Simulation summary

* Ca₂La₃Ni₂ (C2/m): r2SCAN R at λ = 450 nm 54 %, R at λ = 550 nm 56 %, R at λ = 633 nm 58 %, R at λ = 650 nm 59 %
* Sr₂Pd₄InAs₃ (P-4m2): r2SCAN spectral extent of optical hyperbolicity 0.00 eV, interband ε_2 averaged over 800–2500 nm 30
* Ca3YMg4 (P4/mmm): r2SCAN optical dielectric constant (real part, 633 nm) -5.9, imaginary part of the dielectric function at 633 nm 10
* cesium nitrite (CsNO₂) (P3₁21): r2SCAN electric field gradient (EFG) V_zz at cesium nuclei -3.29 ×10²¹ V/m², electric field gradient asymmetry η at the cesium nucleus 0.03, magnitude of C_Q(Cs) 0.273 MHz, highest ν_NQR(Cs) 0.059 MHz, electric field gradient (EFG) V_zz at nitrogen nuclei -11.8 ×10²¹ V/m², electric field gradient asymmetry η at the nitrogen nucleus 0.33
* CdAt2 (R-3m): r²SCAN shifted to the HSE06 gap + SOC calculated absorption onset relative to the band gap 0.26 eV, direct absorption edge (α = 10 μm⁻¹) 2.68 eV, linear absorption coefficient (direct transitions, 589 nm) 4.9 per μm, maximum theoretical PV efficiency for a 0.5-micrometer-thick absorber (direct absorption only) 24.2 %
* NaAlTe₂ (I4/mcm): r²SCAN+rVV10 average Bader charge of Na 0.87 e, average Bader charge of Al 1.99 e, average Bader charge of Te -1.43 e
* SrIr₂GaGe (P4/nmm): r2SCAN n(Ge 4s) per atom summed over filled states 1.5, barycentre of the filled part of the Ge 4s band referenced to the Fermi energy -9.60 eV, n(Ge 4p) per atom summed over filled states 3.0, barycentre of the filled part of the Ge 4p band referenced to the Fermi energy -4.05 eV
* Nb5AlSb2 (I4/mcm): r2SCAN (remark: metallic, and in good metals electrons carry most of the heat) Pugh ratio (K/G) 1.82, speed of sound (longitudinal) 5.98 km/s, transverse speed of sound 3.37 km/s, v_m 3.75 km/s, Debye temperature (Θ_D) 423 K, κ_ph,min 1.0 W m⁻¹ K⁻¹
* ZrNbAu (P4/nmm): r2SCAN n(Zr 4d) per atom summed over filled states 3.1, barycentre of the filled part of the Zr 4d band referenced to the Fermi energy -2.11 eV, n(Nb 4d) per atom summed over filled states 4.3, barycentre of the filled part of the Nb 4d band referenced to the Fermi energy -1.55 eV, n(Au 5d) per atom summed over filled states 9.6, barycentre of the filled part of the Au 5d band referenced to the Fermi energy -5.24 eV
* La₄Bi₂TeSe (P2/m): r²SCAN+rVV10 bulk elastic modulus 59 GPa
* Na₂FeIO₆ (P2₁/c): r2SCAN conduction-band effective mass 1.00 m_0
* TbPd₂Ge (Pnma): r2SCAN ε″ (interband, 0.5 eV) 46, ε″ (interband, 0.75 eV) 36, ε″ (interband, 1 eV) 28, ε″ (interband, 1.25 eV) 27, ε″ (interband, 1.5 eV) 26, ε″ (interband, 2 eV) 23